Calculations on the (110) Ag4 Si1 surface (P-42_1c, No. 114) (7.7 Å slab) with PET-OMat-S (machine-learned potential) yield an E_surf of 0.74 J m-2. Calculations on substitutional S on the Se site (SSe) (site 2 of 4) in Hf2 Se8 Sn1 Zr1 (P2/m, No. 10) (1 out of 16) with HSE06+D3(BJ) yield a N(E) within ~0.4 eV of E_F of 0.079 states/eV per atom. Calculations on CdSnSCl2 (Cmcm) with r2SCAN+rVV10 yield a V/N of 24.6 Å³/atom. Calculations on Pb4 S1 Sn1 Te4 (Cm, No. 8) with PBEsol yield a G_VRH of 27.17 GPa, an isotropic Young's modulus in the Voigt–Reuss–Hill (VRH) scheme of 68.41 GPa, a Hill-averaged Poisson ratio of 0.259, an aggregate compressional wave velocity V_P of 3.247 km/s and an isotropic aggregate V_S of 1.852 km/s. With r2SCAN, we obtain for a neutral Fe vacancy (VFe) (next to 4 Al and 4 Fe) in Al1 Fe2 Mn1 (F-43m, No. 216) (relative to the pure elements, supercell of 32 atoms) (remark: doubtful: the cell may not be fully relaxed) a defect formation enthalpy ΔH_f of 0.29 eV. Calculations on As1 Ir4 S4 Sb3 (R3, No. 146) with r2SCAN yield a V/N of 18.1 Å³/atom. With HSE06, we obtain for the (100) surface of Hf2WTiO8 (Cmm2) (10.0 Å film) (remark: doubtful) a calculated band gap of 1.06 eV. With PET-OMAD-S+D3(BJ) (machine-learned potential), we obtain for the (001) Cd1 F6 Hf1 surface (Fm-3m, No. 225) (4.2 Å slab) an E_surf of 0.39 J m-2. With PET-OMat-S (machine-learned potential), we obtain for the (010) surface of CaNi2In2 (C2/m) (6.0 Å film) an E_surf of 0.93 J m-2. Calculations on the (001) Mg1 Zn2 surface (C2/c, No. 15) (4.8 Å slab) with r2SCAN yield a work function Φ of 3.96 eV. Calculations on substitutional Ge on the Li site (GeLi) (site 1 of 3) in Li7 O6 Ta1 (R3, No. 146) (1 out of 14) with HSE06 yield a calculated largest E_g near the Fermi energy of 2.475 eV, a calculated HOMO-LUMO gap of 1.277 eV, a net magnetic moment of the simulation cell (spin only) of 1 Bohr magnetons and a largest local spin magnetic moment μ_spin of 0.697 Bohr magnetons. With r2SCAN, we obtain for the (110) Pd1 V5 surface (C2/m, No. 12) (11.4 Å slab) a work function Φ of 3.67 eV. Calculations on the (11-20) Co3 Ni1 surface (R-3m, No. 166) (4.9 Å slab) with r2SCAN yield an E_surf of 2.57 J m-2. Calculations on Al4 Ni1 Pt2 (R-3m, No. 166) with PBEsol (remark: without LO-TO splitting) yield a highest-frequency Γ mode without LO–TO splitting of 337 1/cm. With PBEsol, we obtain for Co2 Cu5 Ni6 Pt1 (Cm, No. 8) a N(E) within ~0.4 eV of E_F of 1.157 states/eV per atom, a spin polarization near the Fermi level of -51.85 % and a largest local spin magnetic moment μ_spin of 1.704 Bohr magnetons. Calculations on the (010) Pb4 Se4 Sn1 Te1 surface (Cm, No. 8) (8.7 Å slab) with PBEsol yield an E_surf of 0.35 J m-2. With r2SCANh, we obtain for Mo2 S5 Te1 W1 (P3m1, No. 156) a calculated largest E_g near the Fermi energy of 0.333 eV and a calculated HOMO-LUMO gap of 0.333 eV. Calculations on a neutral Nb antisite on the Ru site (NbRu) in Fe1 Nb1 Ru2 (Fm-3m, No. 225) (relative to the pure elements, supercell of 32 atoms) with r2SCAN yield a defect formation enthalpy ΔH_f of 1.13 eV. With HSE06, we obtain for the (11-20) surface of InAl3As4 (P3m1) (8.2 Å film) a calculated direct gap E_g,dir of 2.379 eV. With PBEsol, we obtain for Nb3 S10 Ta1 (P1, No. 1) a formation energy per atom of -0.76 eV atom⁻¹. Calculations on Cu substituting for Li (site 2 of 2) in hexagonal LiO (P63/mmc) (6.25% Cu) with PBEsol (remark: doubtful: the moment doesn't fit the electron count, so bands are partly filled on this k-mesh) yield a net magnetic moment of the simulation cell (spin only) of 1.232 Bohr magnetons and a largest local spin magnetic moment μ_spin of 0.188 Bohr magnetons. Calculations on substitutional C on the O site (CO) (site 1 of 4) in orthorhombic lanthanum orthotantalate (6.25% C doping) with HSE06 yield a calculated largest E_g near the Fermi energy of 2.411 eV, a calculated HOMO-LUMO gap of 2.411 eV, a net magnetic moment of the simulation cell (spin only) of 2 Bohr magnetons and a largest local spin magnetic moment μ_spin of 1.071 Bohr magnetons. Calculations on Ir4 Mo5 Rh1 (P4/mmm, No. 123) with PBEsol yield a bulk modulus K of 331 GPa. Calculations on substitutional Zn on the Ag site (ZnAg) in Ag2 Cd1 Se2 Si1 Te2 (C2, No. 5) (12.5% Zn doping) with PBEsol yield a calculated largest E_g near the Fermi energy of 0.215 eV and a calculated HOMO-LUMO gap of 0.000 eV.